Computed values

SiO2(101) (α-cristobalite, 4.9 single silanols/nm²), band of the twist of CH2 bonded to C and N (mixed with the rock of CH3 bonded to C; one mode per cell) at the reacting site after the step O-SiMe3* + SiH2(NEt2)2 → O-SiH2(NEt2)* + SiMe3(NEt2) (earlier: SiMe3(NMe2) binds at O-H and loses NMe2 as HNMe2), supercell cross-section 1.6 nm² | PBEsol (remark: not checked against measurements; the product may have lower forms) | out-of-plane IR intensity per cell: 3.6 km/mol